Simulation summary

neutral Mg atom interacting with a neutral Sr atom in vacuum, lowest electronic state found, relative to the separate atoms by scalar-relativistic CCSD(T) (remark: not checked against measurements) → interaction energy ΔE_int at 0.25 Å 5414.3 eV, interaction energy ΔE_int at 0.3 Å 3534.2 eV, interaction energy ΔE_int at 0.35 Å 2412.9 eV, interaction energy ΔE_int at 0.4 Å 1720.1 eV, interaction energy ΔE_int at 0.45 Å 1271.8 eV, interaction energy ΔE_int at 0.5 Å 960.4 eV
an isolated pair of neutral Lu and Tl atoms, lowest electronic state found, relative to the separate atoms by scalar-relativistic LDA (remark: not checked against measurements) → interaction energy ΔE_int at 1 Å 315.3 eV, interaction energy ΔE_int at 1.1 Å 199.9 eV
neutral Fe atom interacting with a neutral Rb atom in vacuum, lowest electronic state found, relative to the separate atoms by scalar-relativistic LDA (remark: not checked against measurements) → interaction energy ΔE_int at 1.2 Å 41.52 eV, interaction energy ΔE_int at 1.3 Å 25.73 eV, interaction energy ΔE_int at 1.4 Å 15.71 eV, interaction energy ΔE_int at 1.5 Å 9.395 eV, interaction energy ΔE_int at 1.6 Å 5.495 eV, interaction energy ΔE_int at 1.8 Å 1.813 eV
neutral P atom interacting with a neutral Ar atom in vacuum, lowest electronic state found, relative to the separate atoms by scalar-relativistic LDA (remark: not checked against measurements) → interaction energy ΔE_int at 2.8 Å 0.115 eV, interaction energy ΔE_int at 3 Å 0.012 eV, interaction energy ΔE_int at 3.25 Å -0.036 eV, interaction energy ΔE_int at 3.5 Å -0.045 eV
neutral Ti atom interacting with a neutral Mo atom in vacuum, lowest electronic state found, relative to the separate atoms by scalar-relativistic ωB97M-V (remark: not checked against measurements) → interaction energy ΔE_int at 1.2 Å 34.68 eV, interaction energy ΔE_int at 1.3 Å 19.02 eV, interaction energy ΔE_int at 1.4 Å 9.557 eV, interaction energy ΔE_int at 1.5 Å 4.192 eV, interaction energy ΔE_int at 1.6 Å 1.358 eV, interaction energy ΔE_int at 1.8 Å -0.889 eV
neutral H atom interacting with a neutral Os atom in vacuum, lowest electronic state found, relative to the separate atoms by scalar-relativistic ωB97M-V (remark: not checked against measurements; lacks spin-orbit coupling, which matters here) → interaction energy ΔE_int at 1 Å 6.141 eV, interaction energy ΔE_int at 1.1 Å 2.204 eV, interaction energy ΔE_int at 1.2 Å -0.191 eV, interaction energy ΔE_int at 1.3 Å -1.594 eV
neutral Sc atom interacting with a neutral I atom in vacuum, lowest electronic state found, relative to the separate atoms by scalar-relativistic r2SCAN (remark: not checked against measurements) → interaction energy ΔE_int at 1.2 Å 84.31 eV, interaction energy ΔE_int at 1.3 Å 57.91 eV, interaction energy ΔE_int at 1.4 Å 39.92 eV, interaction energy ΔE_int at 1.5 Å 27.14 eV, interaction energy ΔE_int at 1.6 Å 18.00 eV, interaction energy ΔE_int at 1.8 Å 6.463 eV
neutral Tl atom interacting with a neutral Bi atom in vacuum, lowest electronic state found, relative to the separate atoms by scalar-relativistic LDA (remark: not checked against measurements) → interaction energy ΔE_int at 0.45 Å 8580.3 eV, interaction energy ΔE_int at 0.5 Å 6024.6 eV, interaction energy ΔE_int at 0.6 Å 3235.3 eV, interaction energy ΔE_int at 0.7 Å 1866.0 eV, interaction energy ΔE_int at 0.8 Å 1117.0 eV, interaction energy ΔE_int at 0.9 Å 690.8 eV
an isolated pair of neutral Sr and Os atoms, lowest electronic state found, relative to the separate atoms by scalar-relativistic LDA (remark: not checked against measurements; lacks spin-orbit coupling, which matters here) → interaction energy ΔE_int at 1.1 Å 136.3 eV, interaction energy ΔE_int at 1.2 Å 83.72 eV, interaction energy ΔE_int at 1.3 Å 50.93 eV, interaction energy ΔE_int at 1.4 Å 30.21 eV, interaction energy ΔE_int at 1.5 Å 17.12 eV, interaction energy ΔE_int at 1.6 Å 8.994 eV
neutral Re atom interacting with a neutral Pb atom in vacuum, lowest electronic state found, relative to the separate atoms by scalar-relativistic LDA (remark: not checked against measurements) → interaction energy ΔE_int at 1 Å 350.8 eV, interaction energy ΔE_int at 1.1 Å 223.7 eV
neutral V atom interacting with a neutral Br atom in vacuum, lowest electronic state found, relative to the separate atoms by scalar-relativistic CCSD(T) (remark: not checked against measurements) → interaction energy ΔE_int at 1.5 Å 11.60 eV, interaction energy ΔE_int at 1.8 Å 0.374 eV
neutral K atom interacting with a neutral Mo atom in vacuum, lowest electronic state found, relative to the separate atoms by scalar-relativistic CCSD(T) (remark: not checked against measurements; less sure, as one determinant describes the pair poorly) → interaction energy ΔE_int at 2.2 Å 1.460 eV, interaction energy ΔE_int at 2.4 Å 0.494 eV, interaction energy ΔE_int at 2.6 Å -0.109 eV, interaction energy ΔE_int at 2.8 Å -0.473 eV, interaction energy ΔE_int at 3 Å -0.669 eV
an isolated pair of neutral Cl and Os atoms, lowest electronic state found, relative to the separate atoms by scalar-relativistic LDA (remark: not checked against measurements; lacks spin-orbit coupling, which matters here) → interaction energy ΔE_int at 1.6 Å 2.272 eV, interaction energy ΔE_int at 1.8 Å -2.913 eV, interaction energy ΔE_int at 2 Å -4.430 eV
neutral Y atom interacting with a neutral Cd atom in vacuum, lowest electronic state found, relative to the separate atoms by scalar-relativistic r2SCAN (remark: not checked against measurements) → interaction energy ΔE_int at 0.7 Å 938.0 eV, interaction energy ΔE_int at 0.8 Å 562.3 eV, interaction energy ΔE_int at 0.9 Å 341.2 eV, interaction energy ΔE_int at 1 Å 214.0 eV, interaction energy ΔE_int at 1.1 Å 138.6 eV, interaction energy ΔE_int at 1.2 Å 92.06 eV
an isolated pair of neutral Ne and Nb atoms, lowest electronic state found, relative to the separate atoms by scalar-relativistic r2SCAN (remark: not checked against measurements) → interaction energy ΔE_int at 0.5 Å 843.5 eV, interaction energy ΔE_int at 0.6 Å 472.1 eV, interaction energy ΔE_int at 0.7 Å 268.7 eV, interaction energy ΔE_int at 0.8 Å 161.0 eV, interaction energy ΔE_int at 0.9 Å 102.0 eV, interaction energy ΔE_int at 1 Å 67.06 eV
an isolated pair of neutral Li and Ni atoms, lowest electronic state found, relative to the separate atoms by scalar-relativistic Hartree-Fock (remark: not checked against measurements) → interaction energy ΔE_int at 1.3 Å 6.543 eV, interaction energy ΔE_int at 1.4 Å 5.039 eV, interaction energy ΔE_int at 1.5 Å 3.970 eV, interaction energy ΔE_int at 1.6 Å 3.188 eV, interaction energy ΔE_int at 1.8 Å 2.179 eV
neutral O atom interacting with a neutral Ir atom in vacuum, lowest electronic state found, relative to the separate atoms by scalar-relativistic LDA (remark: not checked against measurements) → interaction energy ΔE_int at 0.5 Å 909.5 eV, interaction energy ΔE_int at 0.6 Å 490.8 eV, interaction energy ΔE_int at 0.7 Å 267.1 eV
neutral He atom interacting with a neutral Pt atom in vacuum, lowest electronic state found, relative to the separate atoms by scalar-relativistic Hartree-Fock (remark: not checked against measurements; lacks spin-orbit coupling, which matters here) → interaction energy ΔE_int at 0.6 Å 142.5 eV, interaction energy ΔE_int at 0.7 Å 82.09 eV, interaction energy ΔE_int at 0.8 Å 48.57 eV, interaction energy ΔE_int at 0.9 Å 29.07 eV, interaction energy ΔE_int at 1 Å 17.47 eV, interaction energy ΔE_int at 1.1 Å 10.57 eV
neutral K atom interacting with a neutral Pt atom in vacuum, lowest electronic state found, relative to the separate atoms by scalar-relativistic MP2 (remark: not checked against measurements; lacks spin-orbit coupling, which matters here) → interaction energy ΔE_int at 1 Å 143.3 eV, interaction energy ΔE_int at 1.1 Å 89.85 eV, interaction energy ΔE_int at 1.2 Å 56.50 eV, interaction energy ΔE_int at 1.3 Å 35.11 eV, interaction energy ΔE_int at 1.4 Å 21.28 eV, interaction energy ΔE_int at 1.5 Å 12.37 eV
an isolated pair of neutral Te and I atoms, lowest electronic state found, relative to the separate atoms by scalar-relativistic MP2 (remark: not checked against measurements) → interaction energy ΔE_int at 0.8 Å 795.4 eV, interaction energy ΔE_int at 0.9 Å 507.4 eV, interaction energy ΔE_int at 1 Å 325.8 eV, interaction energy ΔE_int at 1.1 Å 213.4 eV, interaction energy ΔE_int at 1.2 Å 143.2 eV, interaction energy ΔE_int at 1.3 Å 97.75 eV
an isolated pair of neutral Mn and Ni atoms, lowest electronic state found, relative to the separate atoms by scalar-relativistic PBE0 (remark: not checked against measurements) → interaction energy ΔE_int at 0.25 Å 7574.9 eV, interaction energy ΔE_int at 0.3 Å 4883.1 eV, interaction energy ΔE_int at 0.35 Å 3323.3 eV, interaction energy ΔE_int at 0.4 Å 2359.0 eV, interaction energy ΔE_int at 0.45 Å 1632.6 eV, interaction energy ΔE_int at 0.5 Å 1136.5 eV
neutral C atom interacting with a neutral Re atom in vacuum, lowest electronic state found, relative to the separate atoms by scalar-relativistic Hartree-Fock (remark: not checked against measurements) → interaction energy ΔE_int at 0.2 Å 7127.4 eV, interaction energy ΔE_int at 0.25 Å 4350.1 eV, interaction energy ΔE_int at 0.3 Å 2840.4 eV, interaction energy ΔE_int at 0.35 Å 1918.4 eV, interaction energy ΔE_int at 0.4 Å 1327.6 eV, interaction energy ΔE_int at 0.45 Å 943.3 eV
neutral Mn atom interacting with a neutral Tl atom in vacuum, lowest electronic state found, relative to the separate atoms by scalar-relativistic Hartree-Fock (remark: not checked against measurements) → interaction energy ΔE_int at 0.7 Å 784.5 eV, interaction energy ΔE_int at 0.8 Å 464.3 eV, interaction energy ΔE_int at 0.9 Å 290.3 eV
neutral Y atom interacting with a neutral In atom in vacuum, lowest electronic state found, relative to the separate atoms by scalar-relativistic LDA (remark: not checked against measurements) → interaction energy ΔE_int at 2.2 Å 0.697 eV, interaction energy ΔE_int at 2.4 Å -0.868 eV, interaction energy ΔE_int at 2.6 Å -1.660 eV
neutral Ni atom interacting with a neutral Ta atom in vacuum, lowest electronic state found, relative to the separate atoms by scalar-relativistic ωB97M-V (remark: not checked against measurements) → interaction energy ΔE_int at 0.8 Å 392.3 eV, interaction energy ΔE_int at 0.9 Å 225.6 eV
neutral Cr atom interacting with a neutral Co atom in vacuum, lowest electronic state found, relative to the separate atoms by scalar-relativistic r2SCAN (remark: not checked against measurements; r2SCAN's free Co atom has a configuration that isn't the lowest in CCSD(T)) → interaction energy ΔE_int at 0.8 Å 169.4 eV, interaction energy ΔE_int at 0.9 Å 98.26 eV, interaction energy ΔE_int at 1 Å 56.47 eV, interaction energy ΔE_int at 1.1 Å 31.69 eV, interaction energy ΔE_int at 1.2 Å 17.35 eV, interaction energy ΔE_int at 1.3 Å 9.376 eV
neutral Rh atom interacting with a neutral Hf atom in vacuum, lowest electronic state found, relative to the separate atoms by scalar-relativistic Hartree-Fock (remark: not checked against measurements) → interaction energy ΔE_int at 0.35 Å 10758.8 eV, interaction energy ΔE_int at 0.4 Å 7348.0 eV, interaction energy ΔE_int at 0.45 Å 5110.8 eV, interaction energy ΔE_int at 0.5 Å 3581.8 eV, interaction energy ΔE_int at 0.6 Å 1895.2 eV, interaction energy ΔE_int at 0.7 Å 1075.1 eV
an isolated pair of neutral H and Zn atoms, lowest electronic state found, relative to the separate atoms by scalar-relativistic r2SCAN (remark: not checked against measurements) → interaction energy ΔE_int at 0.6 Å 36.12 eV, interaction energy ΔE_int at 0.7 Å 21.28 eV, interaction energy ΔE_int at 0.8 Å 12.48 eV, interaction energy ΔE_int at 0.9 Å 7.032 eV, interaction energy ΔE_int at 1 Å 3.617 eV, interaction energy ΔE_int at 1.1 Å 1.490 eV
neutral Ca atom interacting with a neutral Y atom in vacuum, lowest electronic state found, relative to the separate atoms by scalar-relativistic MP2 (remark: not checked against measurements) → interaction energy ΔE_int at 0.9 Å 208.4 eV, interaction energy ΔE_int at 1 Å 137.3 eV, interaction energy ΔE_int at 1.1 Å 92.96 eV, interaction energy ΔE_int at 1.2 Å 63.80 eV, interaction energy ΔE_int at 1.3 Å 44.16 eV, interaction energy ΔE_int at 1.4 Å 30.79 eV
neutral Xe atom interacting with a neutral Ba atom in vacuum, lowest electronic state found, relative to the separate atoms by scalar-relativistic ωB97M-V (remark: not checked against measurements) → interaction energy ΔE_int at 0.35 Å 10636.3 eV, interaction energy ΔE_int at 0.4 Å 7368.8 eV, interaction energy ΔE_int at 0.45 Å 5274.3 eV, interaction energy ΔE_int at 0.5 Å 3837.9 eV, interaction energy ΔE_int at 0.6 Å 2110.5 eV, interaction energy ΔE_int at 0.7 Å 1289.1 eV
neutral Ag atom interacting with a neutral Ba atom in vacuum, lowest electronic state found, relative to the separate atoms by scalar-relativistic PBE0 (remark: not checked against measurements) → interaction energy ΔE_int at 1.4 Å 48.79 eV, interaction energy ΔE_int at 1.5 Å 32.33 eV, interaction energy ΔE_int at 1.6 Å 21.48 eV, interaction energy ΔE_int at 1.8 Å 9.450 eV, interaction energy ΔE_int at 2 Å 3.906 eV, interaction energy ΔE_int at 2.2 Å 1.195 eV
neutral S atom interacting with a neutral Ru atom in vacuum, lowest electronic state found, relative to the separate atoms by scalar-relativistic PBE0 (remark: not checked against measurements) → interaction energy ΔE_int at 1.2 Å 36.73 eV, interaction energy ΔE_int at 1.3 Å 21.28 eV, interaction energy ΔE_int at 1.4 Å 11.49 eV, interaction energy ΔE_int at 1.5 Å 5.378 eV, interaction energy ΔE_int at 1.6 Å 1.617 eV, interaction energy ΔE_int at 1.8 Å -2.670 eV